Computed values

Q: What does r²SCAN give for CdAsP (I212121) (at 300 K)?
A: The median free path of the heat carriers is 72 nm, the median group velocity v_g of the heat carriers is 2.0 km/s and the median lifetime of heat-carrying phonons is 34 ps.

Task: estimate the r²SCAN result for PrYbS₃ (Cmcm, no. 63) (absolute temperature 300 K).
Answer: frequency ω at which the normalized cumulative κ_L of 100 nm grains reaches 50% 64 cm-1 and frequency ω at which the normalized cumulative κ_L of 100 nm grains reaches 90% 140 cm-1